gaseous Al(OH)3, name: trihydroxoaluminium / binary-encounter-Bethe (BEB) theory on Hartree-Fock orbitals with an ωB97M-V threshold (remark: not checked against measurements) / total electron impact ionisation cross-section at 100 eV 7.71 Å² / total electron impact ionisation cross-section at 200 eV 6.56 Å² / total electron impact ionisation cross-section at 500 eV 4.06 Å² / total electron impact ionisation cross-section at 1000 eV 2.51 Å²
V_O–H complex with a single H in low-density a-InGaZnO4 (density 4.75 g/cm³), mean across sites / HSE (remark: a learned potential made the glass; not checked against measurements; the RPA puts such levels lower in energy; some of its traps are shallow in r2SCAN, and may ionise in a larger cell) / charge-state transition level (+/-) under the CBM -0.32 eV / position of the +1/-1 charge-state transition below the conduction band bottom, once each charge state has taken any downhill hop -0.47 eV
interstitial-type H defect near the boundary of non-crystalline Al2O3 on non-crystalline InGa3Zn2O8, within amorphous Al2O3, 1.9 Å off interface 1, attached to 1 O in charge state q = +1, to 1 Ga in charge state q = -1, electron chemical potential at the VBM of a-InGa3Zn2O8, H2 molecules as reference / HISS (remark: one site in one model; its depth differs with its charge; not checked against measurements) / defect formation energy in charge state -1 4.55 eV
amorphous Ga-Zn oxide (Ga:Zn = 2:1), Ga atom (bonded to 4 O; 2.84 Å from the defect) at interstitial H (charge +1; as a hydroxyl; nearest metals Ga at 2.4 Å, Zn at 2.5 Å, Ga at 2.7 Å, Ga at 2.8 Å and Zn at 2.8 Å) / LAK on r²SCAN geometries (remark: such values missed their lab check; a learned potential made the glass) / C_Q(⁷¹Ga) -21.6 MHz
amorphous In-Ga-O with In:Ga = 2:1, O atom (bonded to 3 In; to 3 In and 1 Ga without the defect; 3.95 Å from the defect) at an O vacancy (charge 0; the missing O was bonded to 3 In and 1 Ga; nearest metals In at 1.7 Å, In at 2.0 Å, Ga at 2.2 Å, In at 2.7 Å and Ga at 3.3 Å) / LAK on r²SCAN geometries (remark: such values missed their lab check; a learned potential made the glass; includes a lasting rearrangement of the glass) / ¹⁷O quadrupole coupling C_Q (eQV_zz/h) -1.46 MHz
Si–O bond cleavage by aqueous H2PO4⁻ in the low-k organosilicate cluster model Si(CH3)(OH)2-OSiH3, 3 additional explicit water molecules, 1 M etchant, associative mechanism / PBE0-D3(BJ)/SMD//B3LYP-D4 (remark: this method missed its lab check) / Gibbs energy of activation at 25 °C taken as the largest increase from the reactants or any preceding minimum 71.5 kJ/mol / log10 of the Eyring rate constant per bond (s⁻¹) at 25 °C and 1 M etchant 0.3
tetragonal barium titanate, Si-for-Ba substitution / r²SCAN with HSE06 band edges (remark: the perfect host is probably unstable at 0 K) / zero-phonon transition energy for hole capture by the q = +1 defect 2.78 eV / relaxation energy for hole capture in charge state +1 1.33 eV / average phonon energy for hole capture in charge state +1 60 meV / Huang–Rhys factor S (lower bound, hole capture, q = +1) 22.1 / classical barrier for nonradiative hole capture in charge state +1 0.39 eV / free-to-bound emission linewidth at 300 K (hole capture in charge state +1) 0.74 eV
Ti at the Cu(111)/N-terminated wurtzite AlN(000-1) coincidence interface, Γ = 1/0.72 atoms/nm², 13:9 interface supercell, twisted by 13.9°, AlN lattice strained -2.2% and -2.2% / r²SCAN (remark: this method missed its lab check; an idealized interface, with no sites tried inside the AlN; the fracture surfaces are metastable; the conductor would break within itself first) / Rice-Wang embrittlement energy per solute atom, signed negative for embrittlers and positive for cohesion enhancers, solute ending up on the Cu fracture surface 1.62 eV / areal change in interface separation energy caused by the solute, solute left on the Cu surface 0.36 J/m^2